Calculated properties

Crystal & System & Theory & Result \\
\hline
bixbyite dysprosia & potassium on the dysprosium site, on the 8a site with 6 O neighbours at a mean 2.28 Å & r2SCAN meta-GGA & distance from the K atom to its nearest neighbour, O (charge -1) 2.55 Å; displacement of the K atom from the lattice site (charge -1) 0.01 Å \\
yttrium aluminum garnet (YAG) & potassium on the aluminum site, on the 16a site with 6 O neighbours at a mean 1.92 Å & DD-RSH-CAM & distance from the K atom to its nearest neighbour, O (charge +3) 2.34 Å; displacement of the K atom from the lattice site (charge +3) 0.65 Å; distance from the K atom to its nearest neighbour, O (charge +2) 2.33 Å; displacement of the K atom from the lattice site (charge +2) 0.60 Å; distance from the K atom to its nearest neighbour, O (charge 0) 2.34 Å; displacement of the K atom from the lattice site (charge 0) 0.13 Å \\